Computed values

| Compound | Space group | System | Method | Remark | Result |
|---|---|---|---|---|---|
| Y2PtN2 | I4/mmm | O substituting for N, 1 in 10 | rMS-RPBEl | doubtful: it includes the strain energy of another functional's geometry | substitution energy -2.84 eV |
| TaMoS3Te | P2/m | sheet, 3 layers | r2SCAN+rVV10 | - | mean distance to the nearest neighbour 2.472 Å; height between the outermost atoms 16.72 Å; mean spacing of the layers 6.553 Å |
| trigonal CuAs<sub>2</sub>Se | P3m1 | - | OFR2 | - | density of states within about 0.2 eV of the Fermi level 0.413 states/eV per atom; mean Fermi velocity 5.325 10⁵ m/s |
| orthorhombic LaSc<sub>2</sub>Ga<sub>4</sub> | Immm | (100) facet, 4.1 Å thin film | HSE06 | - | work function 3.33 eV |